Computed values

GGA-PBEsol predicts that In2Ga2AlSb5 (space group C2221) (+1% biaxial strain in the (001) plane) has a strain energy per atom of 1.227 meV per atom and an avg. in-plane stress (+ = tension) of 0.650 GPa.
LDA+SOC gives hexagonal UPdSn (space group P63/mmc) a net magnetic moment μ of 0.69 μB per atom.
GGA-PBEsol predicts that trigonal MgMnTeO6 (space group P312) (P = 8 GPa) (remark: not the ground state) has a hole effective mass mh* harmonically averaged over directions of 2.752 mₑ, a maximum local spin moment of 2.620 μ_B, a magnetocrystalline anisotropy energy E_MCA (positive favors an easy axis) of 0.014 meV per atom, a uniaxial magnetocrystalline anisotropy constant Ku (positive for easy axis) of 0.220 MJ/m³ and a M_orb for the most magnetic atomic species of -0.020 μ_B.
GGA-PBEsol predicts that oP10-FeB4 (+3% [010] uniaxial strain, lateral dimensions fixed) has a mean density of states in a window of roughly ±0.2 eV centred on EF of 0.352 states/eV per atom, a strain energy per atom of 13.91 meV per atom and a tension-positive uniaxial stress of 20.79 GPa.